Calculated properties

Within ωB97M-V//ωB97X-D3(BJ), gaseous La(iPr-fmd)3 (name: tris(N,N'-diisopropylformamidinato)lanthanum) is found to have a weight of N-centered 2p orbitals in the vertical-ionization hole orbital of 85 %, a weight of C-centered 2p orbitals in the vertical-ionization hole orbital of 8 % and a √⟨r²⟩ of the orbital emptied upon vertical ionization of 1.9 Å.

Within ωB97M-V//ωB97X-D3(BJ), gaseous NiH(iPr-amd) (name: (N,N'-diisopropylacetamidinato)hydridonickel) (remark: spin-contaminated) is found to have a weight of N-centered 2p orbitals in the vertical-ionization hole orbital of 85 %, a weight of C-centered 2p orbitals in the vertical-ionization hole orbital of 7 % and a √⟨r²⟩ of the orbital emptied upon vertical ionization of 1.9 Å.

gaseous YCl2(NHtBu) (name: (tert-butylamido)dichloroyttrium) was studied in ωB97M-V//ωB97X-D3(BJ), where its weight of N-centered 2p orbitals in the vertical-ionization hole orbital equals 74 %, its weight of C-centered 2p orbitals in the vertical-ionization hole orbital equals 10 %, its weight of Y-centered 4d orbitals in the vertical-ionization hole orbital equals 9 %, its vacated-MO fraction outside the free atoms' occupied AO shells (vertical ionization) equals 4 % and its √⟨r²⟩ of the orbital emptied upon vertical ionization equals 1.5 Å.

Within ωB97M-V//ωB97X-D3(BJ), gaseous As(NHMe)3 (name: tris(methylamino)arsine) is found to have a weight of N-centered 2p orbitals in the vertical-ionization hole orbital of 60 %, a weight of As-centered 4p orbitals in the vertical-ionization hole orbital of 18 %, a weight of H-centered 1s orbitals in the vertical-ionization hole orbital of 8 %, a weight of As-centered 4s orbitals in the vertical-ionization hole orbital of 7 % and a √⟨r²⟩ of the orbital emptied upon vertical ionization of 1.9 Å.